When L12 CrPd3 in Pm-3m ([110]–[001] shear strain: +6.75%) is calculated with DFT (r2SCAN) (remark: not the ground state), the mean nearest-neighbour (NN) spacing is 2.686 Å, the minimum distance from Cr to its nearest neighbors is 2.686 Å and the longest Cr bond length in the first coordination shell is 2.818 Å.
When Hg2AlGa3Se4 in Cm is calculated with DFT-PBEsol (remark: doubtful: the cells may differ in a second way, such as a distortion that only some of them made, so their differences needn't come from the stated change), the mean nearest-neighbour (NN) spacing is 2.609 Å.
When In3AlS6 in Cm ([100]–[010] shear strain: +3.6%) is calculated with r²SCAN+D3(BJ) (remark: doubtful: the cells may differ in a second way, such as a distortion that only some of them made, so their differences needn't come from the stated change), the mean nearest-neighbour (NN) spacing is 2.424 Å, the minimum distance from In to its nearest neighbors is 2.482 Å and the longest In bond length in the first coordination shell is 2.894 Å.
When Hg2Zn3S2Te3 in R3m (+1% biaxial strain in (10-10), no Poisson relaxation) is calculated with DFT (r2SCAN), the mean nearest-neighbour (NN) spacing is 2.519 Å, the minimum distance from Te to its nearest neighbors is 2.640 Å and the longest Te bond length in the first coordination shell is 2.827 Å.
When GeSi5 in Imm2 (+3% uniaxial strain along [001], other dimensions held) is calculated with DFT-PBEsol, the mean nearest-neighbour (NN) spacing is 2.380 Å, the minimum distance from Ge to its nearest neighbors is 2.413 Å and the longest Ge bond length in the first coordination shell is 2.425 Å.
We ran DFT (r2SCAN) on Au8OF6 in R-3 (remark: doubtful: two programs disagree under PBEsol) and found that its mean nearest-neighbour (NN) spacing is 2.153 Å, its lattice parameter c is 9.889 Å and its mean distance d_avg of the 6 nearest atoms from the O site is 2.248 Å.
When MoCd4 in Im-3m (fixed MoIn4 cell) is calculated with DFT (r2SCAN), the mean nearest-neighbour (NN) spacing is 2.753 Å and the mean distance d_avg of the 2 nearest atoms from the Cd site is 2.753 Å.
We ran DFT (r2SCAN) on CaCoOS in Cmc2_1 ([010]–[100] shear strain: +4.5%) and found that its mean nearest-neighbour (NN) spacing is 2.070 Å, its minimum distance from Ca to its nearest neighbors is 2.264 Å and its longest Ca bond length in the first coordination shell is 2.283 Å.
We ran DFT (r2SCAN) on Be3CdZn3Se7 in R3m (fixed Be3CdZn3S7 cell) and found that its mean nearest-neighbour (NN) spacing is 2.221 Å and its avg. 1NN shell distance (Se site) is 2.257 Å.
When WMo2 in Fmmm (on the lattice of NbMo2) is calculated with DFT (r2SCAN), the mean nearest-neighbour (NN) spacing is 2.758 Å and the mean distance d_avg of the 8 nearest atoms from the W site is 2.769 Å.
When WCu2 in P6/mmm (fixed TiCu2 cell) is calculated with DFT (r2SCAN), the mean nearest-neighbour (NN) spacing is 2.466 Å and the mean distance d_avg of the 14 nearest atoms from the W site is 2.713 Å.
We ran DFT (r2SCAN) on PdNi2AgSn2 in Cmmm (+2.4% biaxial strain in the (100) plane, other dimensions held) and found that its mean nearest-neighbour (NN) spacing is 2.674 Å, its minimum distance from Pd to its nearest neighbors is 2.734 Å and its longest Pd bond length in the first coordination shell is 2.745 Å.
When rhombohedral Sb in R-3m (+3% biaxial strain in the (10-10) plane, other dimensions held) is calculated with DFT (r2SCAN), the mean nearest-neighbour (NN) spacing is 2.931 Å, the minimum distance from Sb to its nearest neighbors is 2.931 Å and the longest Sb bond length in the first coordination shell is 3.594 Å.
When InAlN2 in Pmn2_1 (uniaxial strain ∥ [010]: +1.6%, transverse dimensions constant) is calculated with DFT (r2SCAN), the mean nearest-neighbour (NN) spacing is 1.958 Å, the minimum distance from N to its nearest neighbors is 1.880 Å and the longest N bond length in the first coordination shell is 2.193 Å.
When Au4Al3 in I4/mmm ([110]–[001] shear strain: +5.4%) is calculated with DFT (r2SCAN), the mean nearest-neighbour (NN) spacing is 2.602 Å, the minimum distance from Al to its nearest neighbors is 2.586 Å and the longest Al bond length in the first coordination shell is 3.003 Å.
When Bi3AsSe6 in R3m (+2% biaxial strain in (0001), no Poisson relaxation) is calculated with r²SCAN+D3(BJ), the mean nearest-neighbour (NN) spacing is 2.853 Å, the minimum distance from As to its nearest neighbors is 2.713 Å and the longest As bond length in the first coordination shell is 2.899 Å.
When Mg2Sc2MoWO8 in C2/m (uniaxial strain ∥ [010]: +1.5%, transverse dimensions constant) is calculated with hybrid DFT (HSE06) (remark: not the ground state), the mean nearest-neighbour (NN) spacing is 2.025 Å, the minimum distance from O to its nearest neighbors is 1.969 Å and the longest O bond length in the first coordination shell is 2.149 Å.
We ran DFT (r2SCAN) on RuTiAl in I4mm ([110]–[001] shear strain: +6.75%) and found that its mean nearest-neighbour (NN) spacing is 2.526 Å, its minimum distance from Ru to its nearest neighbors is 2.521 Å and its longest Ru bond length in the first coordination shell is 2.704 Å.
When Mo2Cu in I4/mmm (fixed Mo2Al cell) is calculated with DFT (r2SCAN), the mean nearest-neighbour (NN) spacing is 2.681 Å and the mean distance d_avg of the 14 nearest atoms from the Cu site is 2.914 Å.
We ran DFT (r2SCAN) on SrPbTi2O6 in Pmm2 (fixed CaPbTi2O6 cell) and found that its mean nearest-neighbour (NN) spacing is 1.978 Å and its mean distance d_avg of the 8 nearest atoms from the Sr site is 2.599 Å.
We ran DFT (r2SCAN) on Mg2ZnN2 in I4/mmm (uniaxial strain ∥ [100]: +2%, transverse dimensions constant) and found that its mean nearest-neighbour (NN) spacing is 1.959 Å, its minimum distance from Zn to its nearest neighbors is 1.835 Å and its longest Zn bond length in the first coordination shell is 1.835 Å.
We ran DFT (r2SCAN) on TiInSeS in R3m (fixed ZrInSeS cell) and found that its mean nearest-neighbour (NN) spacing is 2.739 Å and its mean distance d_avg of the 6 nearest atoms from the Ti site is 2.552 Å.
We ran DFT (r2SCAN) on Ta3Ir in Pm-3n (fixed Mo3Ir cell) and found that its mean nearest-neighbour (NN) spacing is 2.560 Å and its mean distance d_avg of the 14 nearest atoms from the Ta site is 2.890 Å.
We ran DFT (r2SCAN) on TiPdAu in I4mm (-1.5% biaxial strain in the (110) plane, other dimensions held) and found that its mean nearest-neighbour (NN) spacing is 2.688 Å, its minimum distance from Ti to its nearest neighbors is 2.677 Å and its longest Ti bond length in the first coordination shell is 2.886 Å.